Simulation summary

With RPBE ΔSCF on r2SCAN+rVV10 geometries, we obtain for a surface Ir atom (bonded to 9 Ir, and to N of the adsorbate; 0.1 Å above the adsorbate-free surface's top heavy atom) beside intact adsorbed pyridine on bare Ir(111) (coverage 0.98 per nm²) (remark: its lab check passed, but had no case like this) a BE(Ir 4f7/2) relative to the Fermi edge with single-line experimental calibration of 60.51 eV and an Ir 4f7/2 BE shift from the substrate signal of -0.30 eV.